We ran DD-RSH-CAM on a Sn-on-Zn substitution (SnZn) in MgZnO2 (Pmc21) (alloy with an ordered atomic arrangement) (remark: a further charge may be stable) and found that its max. stable charge state q is 2 e and its lower end of the stable charge-state range is 0.00 e.

When an Ag-on-B substitution (AgB) in c-BP is calculated with DD-RSH-CAM (remark: a charge may not be stable), the max. stable charge state q is 2 e.